DFT results

Task: estimate the r2SCAN result for CaPt2GaGe in P4/nmm.
Answer: unscreened plasma energy of free electrons 4.93 eV, least unscreened plasma energy over polarisations 3.66 eV, lowest plasmon 14.50 eV, plasmonic quality −ε1/ε2 at 633 nm 0.87, sunlight absorbed by an opaque piece 34 % and daylight through a 10 nm film 40 %

Task: estimate the r2SCAN result for Au$_3$GeSb$_2$ in I4/mmm, no. 139.
Answer: unscreened plasma energy of free electrons 8.14 eV, least unscreened plasma energy over polarisations 5.44 eV, lowest plasmon 9.93 eV, plasmonic quality −ε1/ε2 at 633 nm 1.4, sunlight absorbed by an opaque piece 16 % and daylight through a 10 nm film 16 %

Task: estimate the r2SCAN result for BaMg$_4$In$_2$ in P4$_2$/mnm, no. 136.
Answer: unscreened plasma energy of free electrons 3.27 eV, least unscreened plasma energy over polarisations 3.21 eV, lowest plasmon 10.33 eV, plasmonic quality −ε1/ε2 at 633 nm 0.56, sunlight absorbed by an opaque piece 31 % and daylight through a 10 nm film 22 %

Task: estimate the r2SCAN result for YScIr2 in Cmmm.
Answer: unscreened plasma energy of free electrons 4.79 eV, least unscreened plasma energy over polarisations 4.19 eV, lowest plasmon 12.54 eV, plasmonic quality −ε1/ε2 at 633 nm 0.93, sunlight absorbed by an opaque piece 36 % and daylight through a 10 nm film 47 %